DFT-HSE06 gives substitutional Fe on the Si site (FeSi) in sinoite (Si₂N₂O) (charge -1, spin 5/2, about C1 symmetry, nucleus: Si with 1 O at 1.63 Å and 3 N at 1.67 to 1.74 Å, 2.99 Å from the atom with the most spin) a net spin within the atom's Voronoi cell of 0.015 electrons, a s-projected spin magnetization within the atom's PAW sphere of 0.002 electrons, a local p-channel spin population (PAW-sphere projection) of 0.004 electrons and a d contribution to the site's PAW-sphere spin magnetisation of 0.006 electrons.